DFT results

Calculations on TlPb2InSe4 [Cmcm] with r²SCAN+rVV10 yield a formation energy per atom of -0.57 eV/atom. Calculations on NaNdSe2 [R-3m] with r²SCAN+rVV10 yield a formation energy per atom of -1.96 eV/atom. Calculations on Sr3W2O9 [R-3m] with r2SCAN yield a formation energy per atom of -2.91 eV/atom. With r²SCAN+U, we obtain for Mn2MoF7 [P-1] a formation energy per atom of -2.82 eV/atom. With r2SCAN, we obtain for Ba4MgO5 [Cmc21] a formation energy per atom of -2.73 eV/atom. Calculations on HgAu2Ti4N3 [R-3m] with r2SCAN yield a formation energy per atom of -1.27 eV/atom. With r2SCAN, we obtain for SrGaGe2 [P-3m1] a formation energy per atom of -0.46 eV/atom. With r²SCAN+D4, we obtain for (CNCl)4(CCl4) [P-4] a formation energy per atom of 0.15 eV/atom.